Calculations on θ-Al₂Cu (I4/mcm, no. 140) with DFT-PBE yield an E_form of -0.17 eV per atom. Experiment gives it a formation enthalpy of -9.75 kcal/mol (298 K).